{"formula": "ReBa₂NaO₆", "sg": "Fm3̄m", "xc": "DFT (r2SCAN)", "closest Re–O contact distance [Å]": 1.88, "closest Na–O contact distance [Å]": 2.27, "closest Ba–O contact distance [Å]": 2.94}
{"formula": "NaHgF3", "sg": "P213", "xc": "DFT (r2SCAN)", "closest Na–F contact distance [Å]": 2.25, "closest Hg–F contact distance [Å]": 2.31}
{"formula": "gadolinium sesquichloride", "sg": "C2/m", "xc": "r2SCAN+rVV10", "closest Gd–Cl contact distance [Å]": 2.73}
{"formula": "Ni₄W", "sg": "I4/m", "xc": "DFT (r2SCAN)", "nearest-neighbour Ni–Ni distance [Å]": 2.51, "closest W–Ni contact distance [Å]": 2.52}
{"formula": "MnAl12", "sg": "Im-3", "xc": "DFT (r2SCAN)", "closest Mn–Al contact distance [Å]": 2.66}
{"formula": "KNbS2", "sg": "P63/mmc", "xc": "DFT (r2SCAN)", "closest Nb–S contact distance [Å]": 2.52, "closest K–S contact distance [Å]": 3.09}
{"formula": "Ba2BiScO6", "sg": "Fm-3m", "xc": "DFT (r2SCAN)", "closest Bi–O contact distance [Å]": 2.09, "closest Sc–O contact distance [Å]": 2.10, "closest Ba–O contact distance [Å]": 2.96}
{"formula": "GaMnLa₃Se₇", "sg": "P6₃", "xc": "r2SCAN+rVV10", "closest Ga–Se contact distance [Å]": 2.36, "closest Mn–Se contact distance [Å]": 2.69, "closest La–Se contact distance [Å]": 2.98}
{"formula": "tetragonal spinel zinc germanate", "xc": "DFT (r2SCAN)", "closest Ge–O contact distance [Å]": 1.86, "closest Zn–O contact distance [Å]": 1.96}
{"formula": "CoLi₂Cl₄", "sg": "P2/m", "xc": "r2SCAN+U", "closest Co–Cl contact distance [Å]": 2.45, "closest Li–Cl contact distance [Å]": 2.55}
{"formula": "Dy₅Sb₃", "sg": "P6₃/mcm", "xc": "r2SCAN+rVV10", "closest Dy–Sb contact distance [Å]": 3.03, "nearest-neighbour Dy–Dy distance [Å]": 3.12}
{"formula": "neodymium gallium borate", "sg": "R32", "xc": "DFT (r2SCAN)", "closest B–O contact distance [Å]": 1.36, "closest Ga–O contact distance [Å]": 1.92, "closest Nd–O contact distance [Å]": 2.39}
{"formula": "Ag₂BaGeSe₃S", "sg": "P1", "xc": "r2SCAN+rVV10", "closest Ge–S contact distance [Å]": 2.22, "closest Ge–Se contact distance [Å]": 2.36, "closest Ag–S contact distance [Å]": 2.50, "closest Ag–Se contact distance [Å]": 2.57, "closest Ba–Se contact distance [Å]": 3.33}
{"formula": "Pb₂AgBr₅", "sg": "C2/c", "xc": "r2SCAN+rVV10", "closest Ag–Br contact distance [Å]": 2.80, "closest Pb–Br contact distance [Å]": 2.96}
{"formula": "BiSrO₃", "sg": "R3", "xc": "DFT (r2SCAN)", "closest Bi–O contact distance [Å]": 2.13, "closest Sr–O contact distance [Å]": 2.40}
{"formula": "Mo₄AlS₈", "sg": "R3m", "xc": "DFT (r2SCAN)", "closest Al–S contact distance [Å]": 2.27, "closest Mo–S contact distance [Å]": 2.33}